Simulation summary

Q: What does optB88-vdW//r2SCAN+rVV10 give for the reaction MoCl5 → MoCl4* + Cl* at a full inhibitor layer of aniline (bound by aniline + OH* → C6H6N* + H2O; 4.6 per nm²) on hydroxylated monoclinic HfO2(-111) surface with 2.3 terminal and 2.3 bridging OH groups per nm² (surface cell area 1.31 nm²) (remark: not checked against measurements; from a constrained structure, not a true saddle)?
A: The apparent barrier (transition state vs. separated reactants) is 5.52 eV, the activation barrier from the adsorbed state is 6.27 eV and the shift of the transition-state energy by the inhibitor, inhibited less uninhibited surface, each at its best site is 8.24 eV.

Q: What does transition-state theory on optB88-vdW//r2SCAN+rVV10 give for the reaction [C2H6N]* + RuCpEt(CO)2 → [C2H6N]Ru(C5H5)Et(CO)* + CO (RuCpEt(CO)2 = dicarbonyl(cyclopentadienyl)(ethyl)ruthenium) at a full inhibitor layer of bis(dimethylamino)dimethylsilane (bound by SiMe2(NMe2)2 → SiC4H12N* + C2H6N*; 1.1 per nm²), less one molecule per cell, on TiN (100), bare (surface cell area 1.78 nm², p = 10 Pa) (remark: not checked against measurements; an unconfirmed saddle; with estimated vibrations)?
A: The log10 of the rate constant from the adsorbed state in s⁻¹ at 250 °C is -9.2.